Calculated properties

Crystal; System; Functional; Remark; In 3d chemical shift in binding energy, referenced to the average of all In sites in the defect-free film [eV]
amorphous In-Ga oxide (In:Ga = 1:5); "In atom (with a share of the trapped electrons; neighbours O at 2.17, 2.21, 2.24, 2.32 and 2.33 Å; nearest metal Ga at 2.66 Å; 1.94 Å from the defect) at an O vacancy holding one H (charge -1; as H on metal; the missing O was bonded to 1 In and 2 Ga; nearest metals Ga at 1.7 Å, In at 1.9 Å, Ga at 2.1 Å, Ga at 3.1 Å and Ga at 3.6 Å)"; r2SCAN ΔSCF; "not checked against measurements; a learned potential made the glass; metals trap two of the electrons, and in HSE06 such forms are almost never as stable as charge +1; without the cell's charged background, about 0.2 eV higher per unit of positive charge"; -0.37
amorphous In-Ga mixed oxide with a molar In-to-Ga ratio of 1:1; "In atom (with a share of the trapped electrons; neighbours O at 2.13 and 2.21 Å; nearest metal Ga at 3.15 Å; 2.82 Å from the defect) at interstitial H (charge -1; as a hydroxyl; nearest metals Ga at 2.4 Å, In at 2.7 Å, In at 2.8 Å, Ga at 3.0 Å and Ga at 3.1 Å)"; r2SCAN ΔSCF; "not checked against measurements; a learned potential made the glass; it may ionize in a larger cell; metals trap two of the electrons, and in HSE06 such forms are almost never as stable as charge +1; without the cell's charged background, about 0.2 eV higher per unit of positive charge"; -0.88
amorphous In-Zn mixed oxide with a molar In-to-Zn ratio of 5:1; "In atom (neighbours O at 2.13, 2.20, 2.23, 2.23, 2.28 and 2.39 Å; nearest metal Zn at 2.87 Å; 2.4 Å from the defect) at an O vacancy (charge +2; the missing O was bonded to 4 In; nearest metals In at 1.8 Å, In at 2.4 Å, In at 2.9 Å, In at 3.0 Å and Zn at 3.2 Å)"; r2SCAN ΔSCF; "not checked against measurements; a learned potential made the glass; without the cell's charged background, about 0.2 eV higher per unit of positive charge"; 0.25